Task: estimate the DFT-r2SCAN result for TiAu6 in C2/m.
Answer: density ρ 16.99 g/cc, E$_{hull}$ (compound itself excluded from the hull) 12 meV per atom, cohesive energy 3.81 eV/atom and DOS at E$_{F}$ 0.36 per eV per atom

Task: estimate the r²SCAN+rVV10 result for monoclinic Be$_{3}$Sb$_{2}$P$_{4}$ in #12.
Answer: average volume per atom 19.4 Å³/atom

Q: What does r²SCAN+U give for MnV2O4F2 in P42/mnm?
A: The density ρ is 4.49 g/cc and the E$_{hull}$ (compound itself excluded from the hull) is 74 meV per atom.

Task: estimate the DFT-r2SCAN result for monoclinic MoLu$_{2}$O$_{5}$ in #10.
Answer: magnetic moment 0.00 μB per atom

Q: What does r²SCAN+rVV10 give for tetragonal GeWO$_{5}$ in #85?
A: The average volume per atom is 11.9 Å³/atom.

Task: estimate the r²SCAN+rVV10 result for Bi2GeS5 in P-1.
Answer: average volume per atom 24.5 Å³/atom

Q: What does DFT-r2SCAN give for tetragonal RbN in #129?
A: The calculated bandgap energy is 0.00 eV.

Task: estimate the r²SCAN+rVV10 result for monoclinic Nb$_{2}$TaMnS$_{6}$ in #4 (remark: the magnetic order is undecided).
Answer: maximum local moment m$_{max}$ 4.14 Bohr magnetons, net magnetization 0.00 T and unsigned degree of spin polarisation at E$_{F}$ 0.00 %

Task: estimate the DFT-r2SCAN result for trigonal Y$_{2}$Ca$_{2}$O$_{5}$ in #164.
Answer: density ρ 4.50 g/cc, E$_{hull}$ (compound itself excluded from the hull) 62 meV per atom and cohesive energy 6.48 eV/atom

Task: estimate the DFT-r2SCAN result for cubic Ga$_{8}$CrMo in #221.
Answer: shear modulus 70 GPa and modulus of elasticity in tension 167 GPa

Task: estimate the DFT-r2SCAN result for Fe3Ni3P2 in C2.
Answer: shear modulus 74 GPa and modulus of elasticity in tension 197 GPa

Q: What does HSE06, with r²SCAN's spin-orbit correction and a shift set by hand give for tetragonal Zn$_{2}$AsI in #122 (light: lamp, lifetime: 1, gap: HSE06, bands: semilocal, shift: -0.2) (remark: with an input set by hand)?
A: The calculated band gap E$_{g}$ in the photovoltaic cell is 1.77 eV.

Task: estimate the DFT-r2SCAN result for cubic In$_{2}$RhCo$_{3}$Ti$_{2}$ in #224.
Answer: K$_{0}$ 159 GPa

Q: What does DFT-r2SCAN give for tetragonal Ti$_{2}$NiLa$_{4}$N$_{7}$ in #131?
A: The K$_{0}$ is 138 GPa.

Task: estimate the DFT-r2SCAN result for hexagonal MnTi$_{3}$C$_{2}$ in #194.
Answer: magnetic moment 0.00 μB per atom

Q: What does DFT-r2SCAN give for triclinic WRuCu$_{2}$O$_{6}$ in #2?
A: The maximum local moment m$_{max}$ is 0.84 Bohr magnetons, the net magnetization is 0.05 T and the unsigned degree of spin polarisation at E$_{F}$ is 8 %.